Computed values

According to AMSET (on r2SCAN's bands), tetragonal LiIn2AsS2 in I-4m2 has an electron drift mobility in the PV cell of 353.6 cm² V⁻¹ s⁻¹ and a μp in the cell of 40.0 cm² V⁻¹ s⁻¹.
At the AFQMC on the volume (with the RPA's size correction) level, cubic BaSrYBiO6 in F-43m shows an AFQMC bulk modulus of 138.2 GPa, an equilibrium volume V0 from auxiliary-field QMC of 15.45 A^3/atom and an auxiliary-field quantum Monte Carlo correction to the volume of -1.1 %.
According to derived from the RPA on formation and cohesion (on r2SCAN's orbitals), orthorhombic BT2 in Pnma has a RPA formation energy per O atom of -5.30 eV.
According to diffusion Monte Carlo on cohesion (with LDA's fixed nodes), paratellurite (tellurium(IV) oxide) has a DMC cohesive energy of 3.50 eV atom⁻¹. Experimentally, TeO2 (P41212) has a cohesive energy of 3.57 eV per atom (heats of formation).
According to r²SCAN, orthorhombic Nb5Ge4 in Pnma has a D_calc of 8.32 g/cm^3, an energy above the convex hull of competing phases of 49 meV atom⁻¹, a cohesive energy of the solid of 5.75 eV atom⁻¹ and a N(EF) of 0.57 per eV per atom.
According to r²SCAN, the (110) surface of cubic Dy4MgCo in F-43m (without spin polarization) has a work function Φ of 3.3 eV.
At the r²SCAN level, the (100) surface of elpasolite K2LiAlF6 shows a surface energy γ of 0.6 J m-2.
According to r²SCAN, the (113) surface of tetragonal Zr2Rh5Ga in P4/mmm has a work function Φ of 4.3 eV.
At the r2SCAN+rVV10 level, MgHgGe2As4 in I-4 shows a D_calc of 5.64 g/cm^3, an energy above the convex hull of competing phases of 33 meV atom⁻¹ and a cohesive energy of the solid of 3.03 eV atom⁻¹.
According to r²SCAN, tetragonal Mn2Al in I4/mmm (temperature: 300) has a four-phonon contribution to the total scattering rate of heat-carrying phonons at room temperature (BTE, r2SCAN) of 5.8 % and a cutoff MFP giving half of the total lattice thermal conductivity at room temperature by the BTE with the r2SCAN meta-GGA of 20.4 nm.
At the r²SCAN level, the (102) surface of AgMg2AlSe4 in I-42m shows a valence band maximum below the vacuum level of 5.9 eV.
At the r²SCAN level, the (0001) surface of hexagonal Ti7Ni3 in P6_3mc (without spin polarization) shows a surface energy γ of 2.3 J m-2.
According to r²SCAN, ErPdGa5 in P4/mmm has a bulk modulus B0 of 89 GPa.
At the r2SCAN+rVV10 level, rock-salt potassium bromide shows a shear modulus of 9 GPa and an E-modulus of 24 GPa. Measurements on it find a shear modulus of 7.9 GPa (298 K, Hill average of single-crystal elastic constants, ultrasonic) and a Young's modulus of 26.9 GPa (cubic, single crystal).
According to r²SCAN, orthorhombic ZrNiIr in Imma has a bulk modulus B0 of 224 GPa.
At the r2SCAN+U+rVV10 level, triclinic Zn5O2(AsO4)2 in P-1 shows a net magnetization of 0.0 μB/atom.